Simulation summary

Compound & Functional & Remark & Result \\
\hline
P63/mmc Ti2GaN(0001) covered by I41/amd Sn(101), coincidence cell 3 & r²SCAN+rVV10 & - & work of separation W_sep 3.14 J m-2; d_min (film–substrate) 2.80 Å; V_CPD -0.743 eV \\
P-3m1 ZrTe2(0001) covered by I4/mmm MoSi2(110) & r²SCAN+rVV10 & - & work of separation W_sep 0.900 J m-2; d_min (film–substrate) 2.76 Å; V_CPD -0.824 eV \\
Fm-3m Cs2PbCl6(100) covered by Im-3m Ta(100) & r²SCAN+rVV10 & this method failed a lab check: work of separation & work of separation W_sep 0.775 J m-2 \\
SrO(001) covered by RuAl(110) & r²SCAN+rVV10 & this method failed a lab check: a work of adhesion's change between two substrates & work of separation W_sep 1.17 J m-2; interfacial work of adhesion (bounded above by 2γ of the metal) 1.17 J m-2; Young's contact angle 125 ° \\
Pnma GdGaO3(110) covered by P63/mmc Ti2GaN(0001) & r²SCAN+rVV10 & this method failed a lab check: work of separation & work of separation W_sep 3.60 J m-2 \\
I-42d CuGaS2(110) covered by P2/c InNbO4(110) & r²SCAN+rVV10 & - & work of separation W_sep 1.10 J m-2; d_min (film–substrate) 1.89 Å; interface dipole barrier -0.536 eV \\
C2/m Nb2Se(001) covered by P63/mmc Ru(10-10) & r²SCAN+rVV10 & - & work of separation W_sep 2.83 J m-2; d_min (film–substrate) 2.38 Å; V_CPD 1.19 eV \\
F-43m TiPtSn(100) covered by C2/m CuAl(001), coincidence cell 2 & r²SCAN+rVV10 & this method failed a lab check: work of separation & work of separation W_sep 2.81 J m-2 \\